Calculated properties

With PBEsol, we obtain for kyawthuite (bismuth antimonate) (-1% biaxial strain in the (001) plane) a total energy per atom referenced to zero strain of 2.162 meV atom⁻¹ and a direction-averaged in-plane stress σ_ip (positive for tension) of -2.469 GPa.
Calculations on TaNbN2 in Pm (+1% uniaxial strain along [100]) with PET-OMat-S (machine-learned potential) yield a total energy per atom referenced to zero strain of 1.452 meV atom⁻¹ and a longitudinal stress in uniaxial tension (+) or compression (−) of 3.885 GPa.
Calculations on corundum vanadium sesquioxide in R-3c (+1.5% biaxial strain in the (0001) plane, other dimensions held) with SevenNet-0 (machine-learned potential) (remark: doubtful: it relaxed to a cell whose proportions differ from the given one's by over 8%) yield a total energy per atom referenced to zero strain of 5.814 meV atom⁻¹ and a direction-averaged in-plane stress σ_ip (positive for tension) of 5.607 GPa.
Calculations on ordered Cd0.8Hg0.2Te in Imm2 (+1% uniaxial strain along [100]) with SevenNet-l3i5 (machine-learned potential) yield a total energy per atom referenced to zero strain of 0.371 meV atom⁻¹ and a longitudinal stress in uniaxial tension (+) or compression (−) of 0.325 GPa.
Calculations on C11b molybdenum disilicide (-1% biaxial strain in the (110) plane) with CHGNet 0.3.0 (machine-learned potential) yield a total energy per atom referenced to zero strain of 2.987 meV atom⁻¹ and a direction-averaged in-plane stress σ_ip (positive for tension) of -3.490 GPa.
With PBEsol, we obtain for ScInAlN3 in P3m1 (-1% biaxial strain in the (0001) plane) a total energy per atom referenced to zero strain of 3.541 meV atom⁻¹ and a direction-averaged in-plane stress σ_ip (positive for tension) of -5.140 GPa.
With PET-OMat-S (machine-learned potential), we obtain for tetragonal LaVO4 in I41/amd (+2% biaxial strain in the (100) plane, other dimensions held) a total energy per atom referenced to zero strain of 10.62 meV atom⁻¹ and a direction-averaged in-plane stress σ_ip (positive for tension) of 5.137 GPa.
With PET-OMat-S (machine-learned potential), we obtain for a nanosheet of MnPS3 (manganese phosphorus trisulfide) (-0.75% biaxial strain in its plane) a total energy per atom referenced to zero strain of 0.832 meV atom⁻¹ and an average in-plane stress (tensile positive) of -0.574 N/m.
With PBE, we obtain for CsSn2Cl5 in I4/mcm (-1% biaxial strain in the (001) plane) a total energy per atom referenced to zero strain of 0.670 meV atom⁻¹ and a direction-averaged in-plane stress σ_ip (positive for tension) of -0.251 GPa.
Calculations on HfZrSiGeO8 in I-4m2 (+3% uniaxial strain along [110], other dimensions held) with PBE yield a total energy per atom referenced to zero strain of 7.441 meV atom⁻¹ and a longitudinal stress in uniaxial tension (+) or compression (−) of 7.148 GPa.
With Vashishta (force field), we obtain for orthorhombic tridymite (silica) in C222_1 (-0.75% biaxial strain in the (001) plane) a total energy per atom referenced to zero strain of 0.342 meV atom⁻¹ and a direction-averaged in-plane stress σ_ip (positive for tension) of -0.511 GPa.
With GFN1-xTB (tight binding), we obtain for 2H-WSe2 in P63/mmc (-1.2% biaxial strain in the (0001) plane) a total energy per atom referenced to zero strain of 3.490 meV atom⁻¹ and a direction-averaged in-plane stress σ_ip (positive for tension) of -2.539 GPa.